BaSrMgB2S6 (Cm), +2% biaxial strain in the (100) plane | PET-MAD-S 1.6 (machine-learned potential) | cell volume per atom 22.5 Å3/atom